First-principles data

According to HSE06, FrRb2TaTe4 (P-42c) (P222 order with 33% unlike pairs) has a theoretical band gap of 2.13 eV. According to HSE06, CrPt2Ga (P4/mmm) has a volume of 14.8 Å³/atom.